Formula & Case & Theory & Remark & Result \\
\hline
m-ZrO$_2$ (space group P21/c) with substitutional Y at 12.5% and Ti at 6.25% of cation sites plus charge-compensating vacancies at 3.12% of O sites & cell and ions relaxed to zero stress, single Zr$_{26}$Y$_4$Ti$_2$O$_{62}$ SQS cell & r²SCAN+rVV10 & - & average dynamical charge of Y, Born (transverse) 4.00 e; average dynamical charge of Zr, Born (transverse) 5.24 e; average dynamical charge of Ti, Born (transverse) 4.85 e; average dynamical charge of O, Born (transverse) -2.61 e \\
the reaction CH3C* → CH2C* + H* on Ru(10-11) & - & r²SCAN+rVV10//rev-vdW-DF2 & not checked against measurements & reaction energy with each species adsorbed separately -0.03 eV \\
OH-terminated α-cristobalite SiO$_2$(101) bearing 4.9 single Si–OH groups per square nanometer & C atom (bonded to 3 H and C; one of 5 alike) of intact adsorbed Nb(OEt)5, 0.61 nm⁻² coverage & r²SCAN ΔSCF on r²SCAN+rVV10 geometries & not checked against measurements & core-level C 1s binding-energy shift (relative to C bonded to 3 H and C in gaseous Nb(OEt)5) -0.54 eV; initial-state part of the C 1s shift (relative to C bonded to 3 H and C in gaseous Nb(OEt)5) 0.21 eV; final-state (screening) part of the C 1s shift (relative to C bonded to 3 H and C in gaseous Nb(OEt)5) -0.75 eV \\
TiN (100), bare & reaction [C5H7O2]* + Ru(tmm)(CO)3 → [C5H7O2]Ru(tmm)(CO)2* + CO (Ru(tmm)(CO)3 = tricarbonyl(trimethylenemethane)ruthenium) at a full inhibitor layer of acetylacetone (enol) (bound by Hacac → C5H7O2* + ½ H2; 3.4 per nm²), less one molecule per cell,, at a gas pressure of 10 Pa, in a 1.78 nm² simulation cell & transition-state theory on optB88-vdW//r²SCAN+rVV10 & not checked against measurements; a structure isn't fully relaxed; from a constrained structure, not a true saddle; its electronic state is in doubt; the final products' energy is unknown; with estimated vibrations & lg(r$_{net}$ / s⁻¹) per site, competing pathways excluded, T = 150 °C -24.8; lg(r$_{net}$ / s⁻¹) per site, competing pathways excluded, T = 250 °C -20.6; lg(r$_{net}$ / s⁻¹) per site, competing pathways excluded, T = 350 °C -17.7 \\
CCCHCHCC* dissociation into CCHCHCC* and C* on Mo(110) & - & r²SCAN+rVV10//rev-vdW-DF2 & the same calculation in rev-vdW-DF2 missed its lab check & transition-state energy relative to the adsorbed reactant 1.08 eV \\
PH3 adsorbed on hydroxylated monoclinic ZrO2(-111), with 4.5 bridging OH per nm² & coverage 0.75 per nm², intact & HSE06-D3//r²SCAN+rVV10 & not checked against measurements & E$_{ad}$ (negative values indicate attraction to the surface) -0.72 eV \\
adsorbate-free CoSi$_2$(111) cut to expose an intact Si-Co-Si sandwich layer & C atom (bonded to 3 H and N; one of 4 alike) of intact adsorbed SiMe2(NMe2)2, 0.91 nm⁻² coverage & r²SCAN ΔSCF on r²SCAN+rVV10 geometries & not checked against measurements; the hole is probably overscreened in this small cell & binding-energy shift ΔE$_B$ of the C 1s level from that of C bound to 3 H and N in gaseous (CH3)2Si[N(CH3)2]2 after addition of the adsorbate-free surface's work function φ 0.11 eV; final-state (screening) part of the C 1s shift (relative to C bonded to 3 H and N in gaseous SiMe2(NMe2)2, after adding the adsorbate-free surface's work function) -2.20 eV \\
unsupported 5-cation-layer HfO$_2$ (111) slab cleaved from the monoclinic P21/c phase & each surface carrying 1 added HCl per 49 Å² & r²SCAN+rVV10 & not checked against measurements & interlayer relaxation between cation layers 1 and 2 relative to the bulk (numbered from the surface, averaged over both faces) 0.2 %; interlayer relaxation between cation layers 2 and 3 relative to the bulk (numbered from the surface, averaged over both faces) 0.3 % \\